[DFT-PBE] Ag₃NiAl₄ in R3, #146, in the Pt₃NiAl₄ lattice: density of states within about 0.2 eV of the Fermi level = 0.244 states/eV per atom